Computed values

TS for the abstraction ReF6 + CH3 → ReF5 + CH3F in the gas phase, via the spin-triplet route by ωB97X-D3(BJ) → Re-F distance (breaking bond) 1.87 Å, Re-F Mayer bond order (breaking bond) 0.91, C-F distance (forming bond) 2.37 Å, C-F Mayer bond order (forming bond) 0.09